DFT results

optB86b-vdW run on HgGeS (P3m1, no. 156) (remark: without LO-TO splitting) finished: highest-frequency Γ mode without LO–TO splitting = 360 cm⁻¹
DFT-PBEsol run on EuAgBi (P63mc, no. 186) (remark: without LO-TO splitting) finished: highest-frequency Γ mode without LO–TO splitting = 130 cm⁻¹